{"formula": "gas-phase S⁺ formation via e⁻ + AgS → Ag + S⁺ + 2e⁻", "xc": "B2GP-PLYP-D3(BJ)//ωB97X-D3(BJ)", "remark": "not checked against measurements", "thermochemical threshold energy at 0 K [eV]": 12.48}
{"formula": "amorphous Si₃N₄ surface with 4.3 NH₂ nm⁻² and 4.3 NH nm⁻²", "case": "reaction CF3C2H4SH → C3H4F3S* + H* (by S-H scission, opening one of the surface's Si-N bonds), cell footprint 1.16 nm², gas pressure set to 10 Pa", "xc": "transition-state theory on optB88-vdW//r²SCAN+rVV10", "remark": "r2SCAN+rVV10 missed its lab check on sticking probabilities; its edge-sharing tetrahedra may be unusually reactive; one patch of a glass that a learned potential made; the slab has a lower form; with estimated vibrations", "log10 of the rate constant of the reaction from the adsorbed state in s⁻¹ (250 °C)": 4.8}
{"formula": "hydroxylated α-cristobalite SiO₂(101) (single silanols, 4.9 OH/nm²)", "case": "Si atom (in H5HfO3Si; bonded to 3 H and O) of the adsorbed product of the step Hf-O-H* + SiH3(NiPr2) → Hf-O-SiH3* + HNiPr2 (earlier: HfCl4 binds at O-H and loses Cl as HCl, then H2O replaces the grafted group's Cl with OH, releasing HCl (three times)), areal coverage of 0.61 per square nanometer", "xc": "r²SCAN ΔSCF on r²SCAN+rVV10 geometries", "remark": "not checked against measurements; the product may have lower forms", "core-level Si 2p3/2 binding-energy shift (relative to Si bonded to 3 H and N in gaseous SiH3(NiPr2)) [eV]": 0.70, "initial-state part of the Si 2p3/2 shift (relative to Si bonded to 3 H and N in gaseous SiH3(NiPr2)) [eV]": 0.88, "final-state (screening) part of the Si 2p3/2 shift (relative to Si bonded to 3 H and N in gaseous SiH3(NiPr2)) [eV]": -0.18}
{"formula": "shorted capacitor of polar (Pca21) Hf0.5Zr0.5O2 (001) on Ti-ended TiN(111) and under W(110)", "case": "8 cation planes thick, ordered alloy, rock-salt TiN and bcc W strained to fit the film, abrupt single-domain model, polarization counted from cubic fluorite, polarized away from the top interface", "xc": "spin-polarized r²SCAN+rVV10 on geometries relaxed without spin", "remark": "the same calculation in HSE06 missed its lab check; the film became distorted at an interface", "electron barrier (interface that the polarization points away from) [eV]": 1.27, "electron barrier (interface that the polarization points toward) [eV]": 0.49, "hole barrier (interface that the polarization points away from) [eV]": 3.30, "hole barrier (interface that the polarization points toward) [eV]": 4.08}
{"formula": "α-Al₂O₃", "sg": "#167", "case": "gold in an interstitial position (Auᵢ), N↑ − N↓ equivalent to 1 μB at q = +2 and 0 μB at q = +1", "xc": "HSE", "remark": "the same atoms are lower as another defect; it has rearranged away from the named sites", "transition level above valence band (+2/+1) [eV]": 2.88, "transition level below conduction band (+2/+1) [eV]": 5.24}
{"formula": "reactant complex of the gas-phase abstraction Al(CH3CH(CH3)O)(CH3)2 + CH3 → Al(CH3C(CH3)O)(CH3)2 + CH4", "case": "doublet state", "xc": "ωB97X-D3(BJ)", "C-H distance (bond that the reaction breaks) [Å]": 1.11, "C-H Mayer bond order (bond that the reaction breaks)": 0.92, "C-H distance (bond that the reaction forms) [Å]": 3.42, "C-H Mayer bond order (bond that the reaction forms)": 0.00}
{"formula": "CH3Cl adsorbed on Si-terminated ZrSi2(021) (axes c < a < b)", "xc": "detailed balance with unit sticking on r²SCAN+rVV10//rev-vdW-DF2", "remark": "the same calculation in rev-vdW-DF2 missed its lab check on binding energies", "log10 of the desorption rate constant in s⁻¹ (200 °C)": 10.8, "log10 of the desorption rate constant in s⁻¹ (300 °C)": 11.5, "log10 of the desorption rate constant in s⁻¹ (400 °C)": 12.0}
{"formula": "non-crystalline SiOCN with 11 atom % H (represented by Si₄₀O₄₀N₁₈C₁₀H₁₄)", "case": "reaction Si-C + H2O → Si-OH + H-C of one molecule with one Si-C bond, at one 1.98 Å bond picked for a low transition state and for a low product, with the attacked Si bonded to 2 O, 1 N and 1 C, and the leaving C to 2 H and 2 Si at angles of 97°, 109° and 140° to the bond", "xc": "r²SCAN+rVV10", "remark": "not checked against measurements; the glass is a bond-switching model", "energy of the molecule beside the bond before it reacts (relative to the free gas and the empty glass) [eV]": -0.67}
{"formula": "Rh self-diffusion along the coincidence interface of Rh(111) with two sheets of graphene", "case": "supercell with 13:16 surface unit cells, rotation angle 13.9°, in-plane strains in graphene of -1.6% and -1.6%", "xc": "RPBE+D4", "remark": "the same calculation in r2SCAN missed its lab check; an idealized interface; its dispersion energy is unsure", "formation energy of the Rh vacancy [eV]": 1.71, "formation energy of the Rh self-interstitial [eV]": 2.03}
{"formula": "thermal ALD of PtSi on Si-terminated PtSi(011) (axes b < a < c) from Pt(CH3)2(cod), then Si2Cl6, then H2", "case": "doses: 10 Pa for 2 s then 100 Pa for 10 s then 100 Pa for 10 s, with 5 s purges, cod: 1,5-cyclooctadiene", "xc": "a mean-field microkinetic model on optB88-vdW//rev-vdW-DF2 (worse than guessing on published processes)", "remark": "this model missed its lab check; growth from the precursor alone may be false; the model has no sink for the precursor's carbon, so any that stays limits growth; some by-products' volatility is assumed; no growth of PtSi, with solid C favoured; that may be false, as this functional puts deposition too far uphill", "net Pt growth per cycle (200 °C) [atoms/nm²]": 0.00, "net Si growth per cycle (200 °C) [atoms/nm²]": 0.00, "net Pt growth per cycle (300 °C) [atoms/nm²]": 0.00, "net Si growth per cycle (300 °C) [atoms/nm²]": 0.00}
{"formula": "Y-doped tetragonal (P42/nmc) ZrO₂ with Y on 6.25% of cation sites and compensating vacancies on 1.56% of O sites", "case": "fully relaxed Zr₃₀Y₂O₆₃ supercell, one special quasi-random structure", "xc": "HSE", "mean optical permittivity": 4.67}
{"formula": "a-InZnO (In:Zn = 1:3)", "case": "O atom (bonded to 4 Zn at 1.87 to 2.26 Å), melt-quench model no. 3, without defects", "xc": "r²SCAN with semicore states", "remark": "such values missed their lab check; a learned potential made the glass", "quadrupole coupling C_Q of ¹⁷O [MHz]": 1.78}